First-principles data

Crystal  System  Method  Remark  Result
pristine (110) surface of rutile TiO$_2$  ordered monolayer of the carboxylic acid C12H22O2 (R-COOH → RCOO* + H*, R = undec-10-enyl, H* on a surface anion), packing density 5.23 molecules/nm², 2 per supercell  rev-vdW-DF2  this kind of calculation missed its lab check; sensitive to the slab's thickness; such changes were mostly too negative; not every molecule is bonded to the surface; protons moved, so the layer isn't quite the equation's product  ΔΦ (vacuum level shift, no band bending) -1.55 eV
unmodified GaN (10-10) surface  ordered monolayer of the sulfonic acid C4H10O3S (R-SO3H → RSO3* + H*, R = butyl, H* on a surface anion), packing density 3.04 molecules/nm², 1 per supercell  r2SCAN+rVV10 on rev-vdW-DF2 geometries  this kind of calculation missed its lab check; such changes were mostly too negative  ΔΦ (vacuum level shift, no band bending) -0.17 eV
uncovered (10-10) surface of hexagonal wurtzite-type ZnO  ordered monolayer of the amine C10H6F17N (R-NH2 → RNH2*, R = 1H,1H,2H,2H-perfluorodecyl), packing density 2.98 molecules/nm², 1 per supercell  r2SCAN+rVV10 on rev-vdW-DF2 geometries  this kind of calculation missed its lab check; such changes were mostly too negative  ΔΦ (vacuum level shift, no band bending) -0.77 eV
bare tetragonal SrTiO3(001), TiO2-ended  ordered monolayer of the phosphonic acid C6H7O3P (R-PO(OH)2 → RPO3H* + H*, R = phenyl, H* on a surface anion), 2.2 molecules per nm², 2 per cell  r2SCAN+rVV10 on rev-vdW-DF2 geometries  this kind of calculation missed its lab check; such changes were mostly too negative  ΔΦ (vacuum level shift, no band bending) -0.76 eV
bare (0001)-oriented ruthenium surface  ordered monolayer of the thiol C6H5F9S (R-SH → RS* + ½ H2, R = 1H,1H,2H,2H-perfluorohexyl), packing density 3.17 molecules/nm², 2 per supercell  optB88-vdW on rev-vdW-DF2 geometries  this kind of calculation missed its lab check; such changes were mostly too negative; noisy by about 0.05 eV  work function shift relative to the uncoated surface -0.11 eV
unmodified AlN (10-10) surface  ordered monolayer of the amine C18H39N (R-NH2 → RNH2*, R = octadecyl), packing density 3.24 molecules/nm², 1 per supercell  r2SCAN+rVV10 on rev-vdW-DF2 geometries  this kind of calculation missed its lab check; such changes were mostly too negative; protons moved, so the layer isn't quite the equation's product  ΔΦ (vacuum level shift, no band bending) -0.35 eV
bare W(110)  ordered monolayer of the carboxylic acid C13H23F3O2 (R-COOH → RCOO* + ½ H2, R = 12,12,12-trifluorododecyl), 4.04 molecules per nm², 2 per cell  rev-vdW-DF2  this kind of calculation missed its lab check; such changes were mostly too negative; a carboxylate has bent over, and binds through its carbon too  work function shift relative to the uncoated surface -0.51 eV
unmodified RuO$_2$ (110) surface  ordered monolayer of the thiol C18H38S (R-SH → RS* + H*, R = octadecyl, H* on a surface anion), packing density 5.1 molecules/nm², 2 per supercell  rev-vdW-DF2  this kind of calculation missed its lab check; r2SCAN+rVV10's magnetism here may be an artefact; such changes were mostly too negative; without spin, though the layer may be magnetic  work function shift relative to the uncoated surface -2.07 eV
OH-terminated α-Al$_2$O$_3$(0001) with a bridging OH density of 15.3 nm⁻²  ordered monolayer of the silanetriol C11H24O3Si (O-H* + R-Si(OH)3 → O-Si(OH)2R* + H2O, R = undec-10-enyl), packing density 3.41 molecules/nm², 2 per supercell  optB88-vdW on rev-vdW-DF2 geometries  this kind of calculation missed its lab check; such changes were mostly too negative; the silanes aren't cross-linked  ΔΦ (vacuum level shift, no band bending) 1.85 eV
bare Ni(111)  ordered monolayer of the thiol C11H25NS (R-SH → RS* + ½ H2, R = 11-aminoundecyl), 5.5 molecules per nm², 2 per cell  BEEF-vdW on rev-vdW-DF2 geometries  this kind of calculation missed its lab check; such changes were mostly too negative  work function shift relative to the uncoated surface -1.47 eV
bare (0001)-oriented cobalt surface  ordered monolayer of the phosphonic acid C6H6F9O3P (R-PO(OH)2 → RPO3H* + ½ H2, R = 1H,1H,2H,2H-perfluorohexyl), packing density 2.72 molecules/nm², 1 per supercell  optB88-vdW on rev-vdW-DF2 geometries  this kind of calculation missed its lab check; such changes were mostly too negative; noisy by about 0.05 eV  work function shift relative to the uncoated surface -1.08 eV
4H-SiC(0001), with one OH on each top Si atom  ordered monolayer of the aminosilane C16H34F3NSi (O-H* + R-SiMe2(NMe2) → O-SiMe2R* + HNMe2, R = 12,12,12-trifluorododecyl), 2.44 molecules per nm², 1 per cell  BEEF-vdW on rev-vdW-DF2 geometries  this kind of calculation missed its lab check; on the hexagonally stacked one of this polytype's two terraces; such changes were mostly too negative; the uncoated slab has two close forms, which differ in work function  ΔΦ (vacuum level shift, no band bending) 0.50 eV
bare (111)-oriented aluminum surface  ordered monolayer of the carboxylic acid C12H24O2 (R-COOH → RCOO* + ½ H2, R = undecyl), packing density 4.15 molecules/nm², 2 per supercell  BEEF-vdW on rev-vdW-DF2 geometries  this kind of calculation missed its lab check; such changes were mostly too negative; a thicker slab binds a little more weakly  work function shift relative to the uncoated surface -1.37 eV
bare (110)-oriented molybdenum surface  ordered monolayer of the thiol C11H25NS (R-SH → RS* + ½ H2, R = 11-aminoundecyl), packing density 4.09 molecules/nm², 2 per supercell  BEEF-vdW on rev-vdW-DF2 geometries  this kind of calculation missed its lab check; such changes were mostly too negative  work function shift relative to the uncoated surface -2.28 eV
bare (111)-oriented gold surface  ordered monolayer of the alcohol C4H10O (R-OH → RO* + ½ H2, R = butyl), packing density 3.92 molecules/nm², 2 per supercell  rev-vdW-DF2  this kind of calculation missed its lab check; such changes were mostly too negative; without the herringbone reconstruction  work function shift relative to the uncoated surface -1.02 eV
unmodified TiN (100) surface  ordered monolayer of the carboxylic acid C7H5F9O2 (R-COOH → RCOO* + ½ H2, R = 1H,1H,2H,2H-perfluorohexyl), packing density 3.2 molecules/nm², 2 per supercell  r2SCAN+rVV10 on rev-vdW-DF2 geometries  this kind of calculation missed its lab check; such changes were mostly too negative  work function shift relative to the uncoated surface 1.26 eV
bare (111)-oriented iridium surface  ordered monolayer of the phosphonic acid C6H2F5O3P (R-PO(OH)2 → RPO3H* + ½ H2, R = pentafluorophenyl), packing density 2.62 molecules/nm², 1 per supercell  optB88-vdW on rev-vdW-DF2 geometries  this kind of calculation missed its lab check; such changes were mostly too negative; noisy by about 0.05 eV  work function shift relative to the uncoated surface -0.64 eV
bare (111)-oriented copper surface  ordered monolayer of the phosphonic acid C6H2F5O3P (R-PO(OH)2 → RPO3H* + ½ H2, R = pentafluorophenyl), packing density 3.64 molecules/nm², 2 per supercell  rev-vdW-DF2  this kind of calculation missed its lab check; such changes were mostly too negative  work function shift relative to the uncoated surface 0.24 eV
bare monoclinic WO3(001)  ordered monolayer of the carboxylic acid C7HF5O2 (R-COOH → RCOO* + H*, R = pentafluorophenyl, H* on a surface anion), 1.84 molecules per nm², 1 per cell  r2SCAN+rVV10 on rev-vdW-DF2 geometries  this kind of calculation missed its lab check; such changes were mostly too negative; protons moved, so the layer isn't quite the equation's product  ΔΦ (vacuum level shift, no band bending) -0.83 eV
bare rutile GeO2(110)  ordered monolayer of the carboxylic acid C9H18O2 (R-COOH → RCOO* + H*, R = octyl, H* on a surface anion), 4.2 molecules per nm², 3 per cell  optB88-vdW on rev-vdW-DF2 geometries  this kind of calculation missed its lab check; sensitive to the slab's thickness; such changes were mostly too negative; protons moved, so the layer isn't quite the equation's product  ΔΦ (vacuum level shift, no band bending) -2.48 eV
bare (111)-oriented platinum surface  ordered monolayer of the alcohol C8H18O (R-OH → RO* + ½ H2, R = octyl), packing density 5 molecules/nm², 1 per supercell  BEEF-vdW on rev-vdW-DF2 geometries  this kind of calculation missed its lab check; such changes were mostly too negative  work function shift relative to the uncoated surface -1.08 eV
unmodified NiAl (110) surface  ordered monolayer of the carboxylic acid C12H24O3 (R-COOH → RCOO* + ½ H2, R = 11-hydroxyundecyl), packing density 4.33 molecules/nm², 1 per supercell  r2SCAN+rVV10 on rev-vdW-DF2 geometries  this kind of calculation missed its lab check; such changes were mostly too negative  work function shift relative to the uncoated surface -1.71 eV
bare rutile SnO2(110)  ordered monolayer of the phosphonic acid C11H26NO3P (R-PO(OH)2 → RPO3H* + H*, R = 11-aminoundecyl, H* on a surface anion), 2.33 molecules per nm², 1 per cell  optB88-vdW on rev-vdW-DF2 geometries  this kind of calculation missed its lab check; sensitive to the slab's thickness; such changes were mostly too negative; protons moved, so the layer isn't quite the equation's product; may be far off, as the layer closes the slab's gap  ΔΦ (vacuum level shift, no band bending) -1.41 eV
bare (111)-oriented silver surface  ordered monolayer of the carboxylic acid C12H24O3 (R-COOH → RCOO* + ½ H2, R = 11-hydroxyundecyl), packing density 4.63 molecules/nm², 1 per supercell  optB88-vdW on rev-vdW-DF2 geometries  this kind of calculation missed its lab check; such changes were mostly too negative; noisy by about 0.05 eV  work function shift relative to the uncoated surface 0.06 eV